* MoIr3 (Pmmn): DFT (r2SCAN) bare Drude plasma energy 4.77 eV, lowest of the three principal unscreened plasma energies 4.63 eV, solar absorptance at zero transmittance 35 %, luminous transmittance of a 10 nm thick film 9 %, energy width ΔE of the hyperbolic window 0.00 eV, avg. Im ε_inter for λ from 800 to 2500 nm 51
* Cu2Sb-type Mn2Sb: DFT (r2SCAN) formation energy from the elements -0.17 eV/atom; vs measured: formation enthalpy = -7.8 kcal/mol (298 K)
* SbF3 (P4/nmm, no. 129): r²SCAN + spin-orbit coupling SOC-induced valence-band spin splitting 0.00 meV, spin-splitting coefficient α_VB 0.00 eV Å, conduction band spin-splitting energy 0.00 meV, spin-splitting strength α in the conduction band 0.00 eV Å
* OsI2F2 (Cmmm, no. 65): r²SCAN+rVV10 electron effective mass m* 3.00 m_e